Hf6IrIn2 (P-62m)
functional: DFT-r2SCAN
plasma frequency: 3.45 eV
r.m.s. Fermi speed: 3.40 ×10⁵ m/s
ρ·λ: 15.3 ×10⁻¹⁶ Ω m²
ħω_p,min: 1.88 eV
maximum plasma frequency: 5.35 eV
ρλ product along the best axis: 7.09 ×10⁻¹⁶ Ω m²

MnTiN2 (Pnma)
functional: DFT-r2SCAN
plasma frequency: 3.33 eV
r.m.s. Fermi speed: 4.25 ×10⁵ m/s
ρ·λ: 19.6 ×10⁻¹⁶ Ω m²
ħω_p,min: 0.63 eV
maximum plasma frequency: 5.29 eV
ρλ product along the best axis: 8.37 ×10⁻¹⁶ Ω m²

Au8Al2Si (Immm)
functional: DFT-r2SCAN
plasma frequency: 6.18 eV
r.m.s. Fermi speed: 9.96 ×10⁵ m/s
ρ·λ: 13.3 ×10⁻¹⁶ Ω m²
ħω_p,min: 5.31 eV
maximum plasma frequency: 6.84 eV
ρλ product along the best axis: 11.1 ×10⁻¹⁶ Ω m²

Ti8WBi2 (C2/m)
functional: DFT-r2SCAN
plasma frequency: 1.21 eV
r.m.s. Fermi speed: 1.55 ×10⁵ m/s
ρ·λ: 58.4 ×10⁻¹⁶ Ω m²
ħω_p,min: 0.97 eV
maximum plasma frequency: 1.45 eV
ρλ product along the best axis: 46.9 ×10⁻¹⁶ Ω m²